double perovskite Ca2CrTaO6 by HSE06 -> volume per atom 11.4 Å³/atom
rhombohedral Mg2CdWO6 (R3, rhombohedral) by r2SCAN -> theoretical density 6.45 g/cc, formation energy with respect to competing phases 27 meV atom⁻¹, atomisation energy per atom 5.36 eV atom⁻¹
trigonal Sc4In2O9(01-12) surface (P-3c1, trigonal) by HSE06, as a correction to r²SCAN -> depth of the HSE06 conduction band minimum below the vacuum level 1.29 eV, HSE06 ionisation potential (IP) for the lowest-energy facet 6.76 eV
rhombohedral MgTiN2(10-14) surface (R-3m, rhombohedral) by the study of adsorption in HSE06 (starting from r²SCAN+rVV10's structures) -> CO adsorption energy (HSE06) -0.23 eV